First-principles data

r²SCAN predicts that CaZr2Rh3 [P4/mmm] has a volumetric mass density of 7.84 g/cm³, an E_hull (compound itself excluded from the hull) of 1 meV atom⁻¹, an atomisation energy per atom of 5.74 eV per atom and a DOS at the Fermi level of 0.52 per eV per atom.

r2SCANh predicts that La12Ag3InGe4S28 [P3] (non-spin-polarized) has a heat of formation of -1.8 eV per atom.

Experimentally, SnO (P4/nmm) has a band gap of 0.7 eV (indirect, approximate). r2SCAN+rVV10 gives alpha-SnO [P4/nmm] a theoretical energy band gap of 0.1 eV.

r²SCAN predicts that a (0 0 1) slab of Mg2HfIr3 [Cmmm] has a surface energy σ of 2.1 J m⁻².

r²SCAN gives a (0 1 0) slab of Lu2Mo4O15 [P21/c] a cation-site H2O adsorption energy of -1.42 eV, a cation-site NH3 adsorption energy of -1.47 eV and an adsorption energy difference (H2O minus NH3) at a metal or metalloid cation site of 0.05 eV.

r²SCAN gives Ti4SnO10 [P-421m] an average volume per atom of 11 Å3/atom.

r²SCAN gives the (100) surface of MgAgAl [Amm2] a surface energy σ of 1.0 J m⁻².

RPBE predicts that the (11-22) surface of Zr5Sn3N [P63/mcm] has an adsorption energy of atomic oxygen at the GGA-RPBE level of -2.672 eV.

optB86b-vdW predicts that Si2Se [Pmmn] has a heat of formation of -0.1 eV per atom.

the study of a defect (r2SCAN+rVV10, against HSE06's band edges) predicts that the N interstitial (N_i) in MgHgZn2Se4 [I-42m] has an energy of formation of the defect with the Fermi energy at the gap centre, in the growth limit that favours it of 3.95 eV and an interstitial E_f at E_F = E_g/2 (elemental chemical potential) of 2.92 eV.

r2SCAN+rVV10 gives a (0 4 1) slab of CrB-type TaB a surface energy σ of 4.0 J m⁻².

r²SCAN predicts that a neutral O vacancy defect (VO) in SrLaNiRuO6 [Pc] has a vacancy-induced Δμ_tot of 0.01 μ_B.

r²SCAN gives Li2MnN2 [Ibam] a volumetric mass density of 3.21 g/cm³ and an E_hull (compound itself excluded from the hull) of -7 meV atom⁻¹.

r²SCAN predicts that a (1 3 0) slab of Zr3Ni2Ge3 [Cmcm] (non-spin-polarized) has a WF of 4.2 eV.

In experiments on Cu2ZnSiS4 (wurtz-stannite, Pmn21), the smallest direct gap is 3.39 eV (single crystal, E perpendicular to c, extrapolated to 0 K, piezoreflectance). HSE gives stannite Cu2ZnSiS4 [I-42m] a theoretical minimum direct band gap of 2.56 eV.

r2SCAN+rVV10 predicts that a (0 0 1) slab of Ag2HgSiTeSe3 [P1] (remark: may be polar) has a surface energy σ of 0.4 J m⁻².